Simulation summary

| Compound | Space group | System | Functional | Remark | Result |
|---|---|---|---|---|---|
| gas-phase dissociative electron attachment e⁻ + YH(NEtMe)2 → Y(NEtMe)2 + H⁻ | - | - | PBE0-D3(BJ)//ωB97X-D3(BJ) | not checked against measurements | thermodynamic threshold energy at 0 K 2.34 eV |
| hydroxylated monoclinic HfO2(-111), with 2.3 terminal OH and 2.3 bridging OH per nm² | - | C atom (in C8H24N4Ta; bonded to 3 H and N; one of 8 alike) of the adsorbed product of the step O-H* + Ta(NMe2)5 → O-Ta(NMe2)4* + HNMe2, coverage 0.76 per nm² | PBEsol ΔSCF on r²SCAN+rVV10 geometries | not checked against measurements; the product may have lower forms | shift of the C 1s binding energy relative to C bonded to 3 H and N in gaseous Ta(NMe2)5 0.02 eV |
| otherwise bare Si0.5Ge0.5(001)-2×1 surface, biaxially strained by −2.0% to match the in-plane lattice of Si | - | reaction GaCH3* → Ga* + CH3* (decomposition of an adsorbed fragment; the group's CH3 moves to a surface Ge atom that is bonded to its site) bridging neighbouring atoms of two dimers in one row (Si and Si), 2.36 nm² simulation cell | rev-vdW-DF2//r²SCAN+rVV10 | r2SCAN+rVV10 missed its lab check on barriers; one random arrangement of the alloy; the reference surface relaxed to a lower form | ΔE‡ 1.00 eV; ΔE‡_rev 1.52 eV |
| the reaction Rh(MeCp)(chd)* → Rh(MeCp)* + chd* on Rh(100) | - | chd: 1,3-cyclohexadiene | RPBE//rev-vdW-DF2 | the path may rise further; only an estimate, as no saddle converged | ETS relative to the gas-phase reactant 1.25 eV |
| single zirconium atom substituted into the ruthenium lattice 4.4 Å beneath the (10-11) face | - | - | BEEF-vdW on rescaled rev-vdW-DF2 geometries | the same calculation in rev-vdW-DF2 missed its lab check on pure metals | ΔE_sub (Zr from Zr(s), Ru to Ru(s)) -0.50 eV |
| cubic N1 Ti1 | Fm-3m | suspended (100)-oriented film, 1.06 nm in thickness,, slab of 5 atomic layers, ordered N adlayer (5.6 atoms/nm²) on the top surface | r2SCAN meta-GGA | the adsorbed layer is unstable against desorbing as molecules | relaxed interlayer distance between layers 1 and 2 from the top 2.113 Å; relaxed interlayer distance between layers 2 and 3 from the top 2.125 Å; relaxed interlayer distance between layers 3 and 4 from the top 2.113 Å |
| anatase (TiO2) | - | titanium-site cobalt, charge -1, spin 2, about Cs symmetry, nucleus: Ti with 6 O at 1.92 to 1.99 Å, 3.7 Å from the atom with the most spin | HSE06 hybrid DFT | - | integrated spin magnetization in the atom's Voronoi volume 0.020 electrons; integrated s spin density inside the atomic PAW sphere 0.001 electrons; PAW-sphere p spin population of the atom 0.003 electrons; atomic d spin population ρd (PAW sphere) 0.019 electrons |
| Si(111) with a monolayer of F (one on each outermost Si atom) | - | etch step (*Si)2SiF2 + Br2(g) → (*Si)SiBrF2 + *SiBr (Br2 breaking the Si-Si back bond; once the site has reacted with 1 F2), lateral cell size: 1.15 nm² | r²SCAN+rVV10 | an adsorbed atom starts beneath the surface; its k-points omit Γ, so the gap may be too wide | pre-reaction highest occupied energy level of the slab with respect to vacuum -6.98 eV; vacuum-referenced lowest unoccupied eigenvalue of the slab prior to the step -5.51 eV |